r2SCAN predicts that orthorhombic TiAg6Al5 [Cmmm] has a mass per unit volume of 6.982 g/cm³, an average nearest-neighbor distance of 2.789 angstrom, a lattice constant a of 4.069 angstrom, a b lattice parameter of 12.27 angstrom, a c of 7.906 angstrom and a mean first-shell distance at the Ag site of 2.917 angstrom. r2SCAN+rVV10 gives monoclinic ZrTiSSe3 [Pm] (+1.5% uniaxial strain along [001]) a mean atomic volume of 23.4 Å³ per atom. SevenNet-l3i5 (machine-learned potential) gives rhombohedral NaInO2 (sodium indate) [R-3m] (-2.4% uniaxial strain along [1-100]) a mean atomic volume of 12.8 Å³ per atom. HSE06 gives TiPt2Al5 [I4/mmm] (+2.4% uniaxial strain along [100], other dimensions held) a theoretical band gap of 0.00 eV. LDA predicts that NpNi2Ge2 [P4/mmm] (+1.5% uniaxial strain along [001], other dimensions held) has a largest local spin magnetic moment μ_spin of 3.444 Bohr magnetons. LDA+SOC predicts that rhombohedral LaRu12B6 [R-3m] has a mean atomic volume of 12.1 Å³ per atom. MACE-MPA-0 (machine-learned potential) predicts that hexagonal TlLuTe2 [P63/mmc] has a formation energy from the elements of -1.04 eV/atom. GW (G0W0 from PBEsol) gives C6H2B2Cl2Te4 [P-1] (at 2 GPa) a theoretical band gap of 2.77 eV. OFR2 gives MoFe2Pt3 [P4/mmm] (-0.8% biaxial strain in the (001) plane) a DOS within ~0.2 eV of EF of 0.652 states/eV per atom, a spin polarization near EF of -13.11 % and a largest local spin magnetic moment μ_spin of 2.970 Bohr magnetons. PBEsol predicts that vacancy-ordered double perovskite cesium hexabromoplatinate [Fm-3m] has a VRH shear modulus G of 6.51 GPa, a Hill Young's modulus EH of 16.33 GPa, an elastic modulus C11 of 17.56 GPa, an elastic modulus C12 of 7.85 GPa and an elastic modulus C44 of 7.92 GPa. DD-r2SCANH predicts that La2S2HF [P-6m2] has a theoretical band gap of 3.38 eV. Experiment gives unstrained SiC (6H, P63mc) an electron mass of 0.61 m_e. PBEsol gives moissanite-6H (silicon carbide) (+1.8% shear strain between [11-20] and [1-100]) an electron effective mass of 0.46 mₑ.